Formula; Symmetry; System; Theory; Remark; ΔHf [eV atom⁻¹]
Ca2MoWO8; P2/c; 2 + 2 superlattice; r²SCAN; -; -2.83
rhombohedral AlGaSe2Te; R3m; -; r2SCAN+D3(BJ); -; -0.64
1T-HfTe2; P-3m1; -; SCAN+rVV10; -; -0.86
Ni2Pd2GeSi; P4/mmm; 2 + 2 superlattice; MACE-MPA-0 (machine-learned potential); -; -0.40
cubic Fe3Ge; Pm-3n; -; r²SCAN; -; -0.07
TaIr2Co; Ama2; -; BEEF-vdW; doubtful: it includes the strain energy of another functional's geometry; -0.49
tetragonal La4MgAgPb2; P4/mmm; 3 + 3 superlattice; PBEsol; -; -0.41
YPt2Pb; P63/mmc; -; SCAN; doubtful: it includes the strain energy of another functional's geometry; -0.92
VMoWSi3C6; P3m1; 2 + 2 superlattice; SCAN; doubtful: it includes the strain energy of another functional's geometry; 0.16
rhombohedral Zr3N; R-3c; -; r²SCAN; -; -1.06
rhombohedral CoPtNiSi3; R3m; -; PET-OMat-S (machine-learned potential); -; -0.36
tetragonal Mn2FeIr2CoAl2; P-4m2; -; r2SCAN+rVV10; doubtful: it includes the strain energy of another functional's geometry; -0.50
trigonal Ti6AlSn; P-3m1; 2 + 2 superlattice; PET-MAD-S 1.6 (machine-learned potential); -; -0.32
rhombohedral CrMoGe2O4; R-3m; 1 + 1 superlattice; BEEF-vdW; doubtful: it includes the strain energy of another functional's geometry; -1.33
orthorhombic HfI2Cl; Ama2; -; rev-vdW-DF2; -; -1.40
orthorhombic TaTiMn4B2; Amm2; 1 + 1 superlattice; mBEEF; doubtful: it includes the strain energy of another functional's geometry; -0.29
tetragonal Rh3Ir; I4/mmm; -; rSCAN; doubtful: it includes the strain energy of another functional's geometry; -0.02
tetragonal HfMn2Co2Zn; P-4m2; 2 + 2 superlattice; SevenNet-l3i5 (machine-learned potential); -; -0.17
rhombohedral CsLuTe2; R-3m; -; HSE06; -; -1.54
orthorhombic Cu2Ni2InSb; Imm2; 1 + 1 superlattice; vdW-DF-cx; -; 0.08